formula & space group & system & method & remark & result \\
\hline
GaVO$_4$ & Cmcm & Vac$_{V}$ defect & DFT-HSE06 & further charges may be stable & (1-/2-) double acceptor level above the valence band 2.90 eV; (1-/2-) double acceptor level below the conduction band 1.86 eV; (2-/3-) triple acceptor level above the valence band 4.54 eV; (2-/3-) triple acceptor level below the conduction band 0.23 eV \\
β-Ga$_2$O$_3$ & C2/m & nearest-neighbor S$_{O}$–H$_{i}$ pair & DFT-r2SCAN & S_O–H_i(+5) may not be converged; the host may rearrange around S_O–H_i(+5) & (5+/3+) transition level above the valence band 0.00 eV \\